Computed values

compound & space group & case & functional & remark & result \\
\hline
wurtzite ZnO & P63mc & Cu on Zn's site next to a vacancy of Zn, charge -2, spin 1/2, about Cs symmetry, nucleus: O with 4 Zn at 1.96 to 1.99 Å, 4.87 Å from the atom with the most spin, mean of 2 alike & HSE & the sign means little, as η is near 1 & ¹⁷O quadrupolar coupling constant C_Q -0.30 MHz; electric field gradient asymmetry parameter 0.92 \\
monoclinic ZrO2 & P21/c, No. 14 & As(Zr) defect, charge -2, spin 1/2, about C1 symmetry, nucleus: O with 1 As at 1.85 Å and 2 Zr at 2.04 to 2.19 Å, 1.85 Å from the atom with the most spin & r2SCAN on HSE06 geometries & this charge is never the stable one & ¹⁷O quadrupolar coupling constant C_Q -3.99 MHz; integrated spin magnetization in the atom's Voronoi volume 0.064 electrons \\
corundum (Al2O3) & - & C(O) defect, charge -1, spin 1/2, about C2 symmetry, nucleus: O with 4 Al at 1.80 to 2.09 Å, 2.64 Å from the atom with the most spin, mean of 2 alike & HSE & the sign means little, as η is near 1 & ¹⁷O quadrupolar coupling constant C_Q -1.96 MHz; electric field gradient asymmetry parameter 0.91 \\
monoclinic ZnGaInO4 & P2/m, No. 10 & Al(Ga)–O(i) center, Ga and Zn ordered in rows, charge +1, spin 1/2, about Cs symmetry, nucleus: O with 1 O at 1.31 Å and 2 In at 2.27 Å, part of the defect, 1.31 Å from the atom with the most spin & r2SCAN on HSE06 geometries & - & ¹⁷O quadrupolar coupling constant C_Q 15.5 MHz; integrated spin magnetization in the atom's Voronoi volume 0.398 electrons \\
α-quartz SiO2 & - & Fe(Si) defect, charge -2, spin 2, about C2 symmetry, nucleus: O with 1 Si at 1.55 Å and 1 Fe at 1.95 Å, 1.95 Å from the atom with the most spin, mean of 2 alike & r2SCAN on HSE06 geometries & - & ¹⁷O quadrupolar coupling constant C_Q -2.50 MHz; integrated spin magnetization in the atom's Voronoi volume 0.075 electrons \\
monoclinic ZrHfO4 & Pc, No. 7 & V(O)–V(O) center, polar orthorhombic phase, Hf and Zr in alternate (001) planes, charge +1, spin 1/2, on the O site with 1 Hf and 2 Zr at a mean 2.11 Å and the O site with 2 Hf and 2 Zr at a mean 2.19 Å, about C1 symmetry, nucleus: O with 2 Zr at 2.06 to 2.13 Å and 1 Hf at 2.15 Å, 2.13 Å from the atom with the most spin & r2SCAN on HSE06 geometries & - & ¹⁷O quadrupolar coupling constant C_Q 0.78 MHz; integrated spin magnetization in the atom's Voronoi volume 0.041 electrons \\
alpha-quartz GeO2 & P3121 & vacancy of O next to a vacancy of O, charge -1, spin 1/2, about C2 symmetry, nucleus: O with 2 Ge at 1.73 to 1.75 Å, 6.28 Å from the atom with the most spin, mean of 2 alike & r2SCAN on HSE06 geometries & - & ¹⁷O quadrupolar coupling constant C_Q -7.41 MHz; integrated spin magnetization in the atom's Voronoi volume 0.004 electrons \\
orthorhombic Si2N2O & Cmc21, No. 36 & C(N)–C(N) center, charge +1, spin 1/2, about C1 symmetry, nucleus: O with 2 Si at 1.61 to 1.63 Å, 2.82 Å from the atom with the most spin & r2SCAN on HSE06 geometries & this charge is never the stable one & ¹⁷O quadrupolar coupling constant C_Q -4.79 MHz; integrated spin magnetization in the atom's Voronoi volume 0.026 electrons \\